formula; case; theory; remark; harmonic ΔG_ads at 200 °C, 10 Pa [eV]; harmonic ΔG_ads at 300 °C, 10 Pa [eV]; harmonic ΔG_ads at 400 °C, 10 Pa [eV]
CH3CH2OH* on Cu(111); -; optB88-vdW//rev-vdW-DF2; the same calculation in rev-vdW-DF2 missed its lab check on binding energies; 0.61; 0.84; 1.07
HCN adsorbed on Si-terminated C54-TiSi2(111); -; rev-vdW-DF2; this method missed its lab check on binding energies; -0.39; -0.13; 0.13
SiH3Cl adsorbed on Mo(321); -; RPBE//rev-vdW-DF2; "the same calculation in rev-vdW-DF2 missed its lab check on binding energies; some starts fell apart, so it may be short-lived"; -0.25; 0.00; 0.24
AlI3 adsorbed on the (110) facet of Al3Ti with Al as the terminating layer; -; r2SCAN+rVV10//rev-vdW-DF2; "the same calculation in rev-vdW-DF2 missed its lab check on binding energies; some starts fell apart, so it may be short-lived"; -1.14; -0.88; -0.62
cyclo[CH(CH3)CH2CH2CH2CH2] adsorbed on Rh(111); -; optB88-vdW//rev-vdW-DF2; the same calculation in rev-vdW-DF2 missed its lab check on binding energies; 0.31; 0.56; 0.81
SiH2I2* on Si-terminated t-WSi2(112); -; r2SCAN+rVV10//rev-vdW-DF2; the same calculation in rev-vdW-DF2 missed its lab check on binding energies; 0.63; 0.88; 1.14
AlH2(acac) adsorbed on Al-terminated RuAl(100); acac: acetylacetonate; RPBE//rev-vdW-DF2; the same calculation in rev-vdW-DF2 missed its lab check on binding energies; 0.15; 0.49; 0.83
CH3CH(CH3)OH* on Ru(0001); -; r2SCAN+rVV10//rev-vdW-DF2; the same calculation in rev-vdW-DF2 missed its lab check on binding energies; 0.12; 0.36; 0.61
cyclo[CH2CH2CH2CH2CH2CH2] adsorbed on Mo/N-terminated β-Mo2N(001); -; rev-vdW-DF2; this method missed its lab check on binding energies; 0.41; 0.64; 0.86
N2 adsorbed on the N-terminated (10-11) surface of ε-TaN; -; rev-vdW-DF2; this method missed its lab check on binding energies; -0.59; -0.34; -0.09
CH2CHNH2 adsorbed on Ni/Si-terminated NiSi(010) (axes b < a < c); -; rev-vdW-DF2; this method missed its lab check on binding energies; -0.91; -0.61; -0.31
AlH(CH3)Cl(ads) on CoAl(110) with Al/Co termination; -; optB88-vdW//rev-vdW-DF2; "the same calculation in rev-vdW-DF2 missed its lab check on binding energies; some starts fell apart, so it may be short-lived"; -1.34; -1.07; -0.82
HMe-amd adsorbed on Co(0001); HMe-amd: N,N'-dimethylacetamidine; rev-vdW-DF2; this method missed its lab check on binding energies; -0.01; 0.30; 0.61
EtCpH adsorbed on Al/Ir-terminated IrAl(110); EtCpH: 1-ethylcyclopentadiene; optB88-vdW//rev-vdW-DF2; the same calculation in rev-vdW-DF2 missed its lab check on binding energies; -0.41; -0.11; 0.19
IrF4 adsorbed on Ir(111); -; r2SCAN+rVV10//rev-vdW-DF2; the same calculation in rev-vdW-DF2 missed its lab check on binding energies; -1.65; -1.39; -1.13
NiO adsorbed on Ni(111); -; RPBE//rev-vdW-DF2; the same calculation in rev-vdW-DF2 missed its lab check on binding energies; -1.86; -1.60; -1.35
TaI5 adsorbed on the (110) facet of Al3Ta with Al as the terminating layer; -; optB88-vdW//rev-vdW-DF2; "the same calculation in rev-vdW-DF2 missed its lab check on binding energies; some starts fell apart, so it may be short-lived"; -1.24; -0.96; -0.68
Al(C2H5)3(ads) on NiAl(110) with Al/Ni termination; -; optB88-vdW//rev-vdW-DF2; the same calculation in rev-vdW-DF2 missed its lab check on binding energies; 0.18; 0.48; 0.76
Ir(Me-amd)(CO)2 adsorbed on Si-terminated IrSi(011) (axes b < a < c); Me-amd: N,N'-dimethylacetamidinate; optB88-vdW//rev-vdW-DF2; the same calculation in rev-vdW-DF2 missed its lab check on binding energies; -1.71; -1.36; -1.01
HiPr-amd adsorbed on Ni-terminated δ-Ni2Si(100) (axes b < a < c); HiPr-amd: N,N'-diisopropylacetamidine; rev-vdW-DF2; this method missed its lab check on binding energies; -0.42; -0.10; 0.22
SiCl2(ads) on Ti5Si3(0001) with Si/Ti termination; -; rev-vdW-DF2; "this method missed its lab check on binding energies; the program warned about an electronic state; some starts fell apart, so it may be short-lived"; -2.23; -1.96; -1.69
CoCl2(ads) on CoSi2(110) with Co/Si termination; -; optB88-vdW//rev-vdW-DF2; the same calculation in rev-vdW-DF2 missed its lab check on binding energies; -2.02; -1.74; -1.46
adsorbed HCN on the Si-terminated (011) facet of PtSi (axes chosen so that b < a < c); -; RPBE//rev-vdW-DF2; the same calculation in rev-vdW-DF2 missed its lab check on binding energies; 0.48; 0.73; 0.98
Si-terminated TiSi(210) (lattice constants b < c < a) with adsorbed SiI4; -; RPBE//rev-vdW-DF2; "the same calculation in rev-vdW-DF2 missed its lab check on binding energies; an adsorbate has partly split; some starts fell apart, so it may be short-lived"; 0.46; 0.71; 0.95
CpH adsorbed on Si-terminated tetragonal MoSi2(112); -; RPBE//rev-vdW-DF2; the same calculation in rev-vdW-DF2 missed its lab check on binding energies; 0.58; 0.87; 1.15
SiF3N(CH3)2 adsorbed on the (110) facet of Mo3Si with Si as the terminating layer; -; rev-vdW-DF2; this method missed its lab check on binding energies; 0.73; 0.99; 1.25
SiCl3I(ads) on CoSi(100) with Co/Si termination; -; r2SCAN+rVV10//rev-vdW-DF2; "the same calculation in rev-vdW-DF2 missed its lab check on binding energies; the slab's lower magnetic state isn't used"; 0.14; 0.40; 0.65
AlCl2I adsorbed on Al-terminated theta-CuAl2(001); -; r2SCAN+rVV10//rev-vdW-DF2; the same calculation in rev-vdW-DF2 missed its lab check on binding energies; -0.65; -0.39; -0.13
SiCl3CH3 adsorbed on W(110); -; rev-vdW-DF2; this method missed its lab check on binding energies; 0.58; 0.82; 1.06
TiBr4 adsorbate on γ-phase TiAl(110) with Al termination; -; RPBE//rev-vdW-DF2; the same calculation in rev-vdW-DF2 missed its lab check on binding energies; 0.18; 0.45; 0.72
SiHCl3 adsorbed on Si-terminated NiSi2(111); -; rev-vdW-DF2; this method missed its lab check on binding energies; 0.80; 1.03; 1.26